DFT results

Within rev-vdW-DF2, Zr2WSi2 (space group P4/mbm) (+2.4% biaxial strain in the (001) plane) is found to have a DOS within ~0.2 eV of EF of 0.342 states/eV per atom, a strain energy of 19.65 meV per atom and an average in-plane stress (tensile positive) of 7.507 GPa.